First-principles data

With r²SCAN+rVV10, we obtain for amorphous GeTeSe (atomic ratio Ge:Te:Se = 38:22:40) (remark: a learned potential made the glass) a high-frequency dielectric constant of 10.1 and a total static dielectric constant of 17.6.
Calculations on amorphous BCN:H (46 at.% B, 15 at.% C, 10 at.% N and 29 at.% H, mass density 2.484 g cm⁻³) with r²SCAN+rVV10 (remark: a learned potential made the glass; the glass is under strong stress; this method failed its lab check; its conductivities tend to be low) yield a thermal conductivity (Allen-Feldman, 100 K) of 0.447 W/(m K), a thermal conductivity (Allen-Feldman, 150 K) of 0.795 W/(m K), a thermal conductivity (Allen-Feldman, 200 K) of 1.11 W/(m K), a thermal conductivity (Allen-Feldman, 250 K) of 1.37 W/(m K), a thermal conductivity (Allen-Feldman, 400 K) of 1.90 W/(m K) and a thermal conductivity (Allen-Feldman, 500 K) of 2.10 W/(m K).
Calculations on amorphous Si₂₀.₆Y₈.₃Mg₆.₇Al₄O₄₈.₃N₁₂.₁ with r²SCAN+rVV10 (remark: a learned potential made the glass; this method failed its lab check; its conductivities tend to be low) yield a thermal conductivity (Allen-Feldman, 100 K) of 0.449 W/(m K), a thermal conductivity (Allen-Feldman, 150 K) of 0.648 W/(m K), a thermal conductivity (Allen-Feldman, 200 K) of 0.789 W/(m K), a thermal conductivity (Allen-Feldman, 250 K) of 0.888 W/(m K), a thermal conductivity (Allen-Feldman, 400 K) of 1.06 W/(m K) and a thermal conductivity (Allen-Feldman, 500 K) of 1.11 W/(m K).
Calculations on amorphous 91SiO2·9TiO2 with r²SCAN+rVV10 (remark: a learned potential made the glass; this method failed its lab check; its conductivities tend to be low) yield a thermal conductivity (Allen-Feldman, 600 K) of 1.11 W/(m K).
Calculations on Ge on Al's site in amorphous MgAl2O4 (mean over sites, Fermi level at the valence band's top, against Ge and fcc Al) with r²SCAN (remark: the same calculation in HSE06 failed its lab check; a learned potential made the glass) yield a formation energy in charge state +1 of 2.38 eV, a formation energy in charge state 0 of 5.47 eV and a formation energy in charge state -1 of 7.75 eV.
With r²SCAN+rVV10, we obtain for amorphous GeSiTeSe (atomic ratio Ge:Si:Te:Se = 29:13:42:16) (remark: a learned potential made the glass; this method failed its lab check; its conductivities tend to be low) a thermal conductivity (Allen-Feldman, 100 K) of 0.128 W/(m K), a thermal conductivity (Allen-Feldman, 150 K) of 0.134 W/(m K), a thermal conductivity (Allen-Feldman, 200 K) of 0.136 W/(m K), a thermal conductivity (Allen-Feldman, 250 K) of 0.137 W/(m K), a thermal conductivity (Allen-Feldman, 400 K) of 0.138 W/(m K) and a thermal conductivity (Allen-Feldman, 500 K) of 0.139 W/(m K).
Calculations on amorphous Si56Ta32Al12 oxynitride with 40% N with r²SCAN (remark: a learned potential made the glass) yield a formation energy of -2.093 eV atom⁻¹.
With r²SCAN+rVV10, we obtain for amorphous Hf₂₁.₄Zr₁₄.₈O₄₆.₆N₁₇.₂ (remark: a learned potential made the glass) an average Born effective charge of Hf of 4.98 e, an average Born effective charge of N of -3.29 e, an average Born effective charge of O of -2.67 e and an average Born effective charge of Zr of 5.04 e.